A neutral Cl vacancy in K2PtCl4 (space group P4/mmm) (28-atom cell) was studied in GGA-PBEsol, where its net spin magnetic moment per cell equals 1 μB and its largest on-site spin moment equals 0.419 μB.
Within DFT-LDA, a substitutional F impurity at the O site (F_O) (site 2 of 3) in Li5TaO5 (space group C2/m, No. 12) (F doping level: 20%) (remark: doubtful: the moment doesn't fit the electron count, so bands are partly filled on this k-mesh) is found to have a net spin magnetic moment per cell of 0.645 μB and a largest on-site spin moment of 0.183 μB.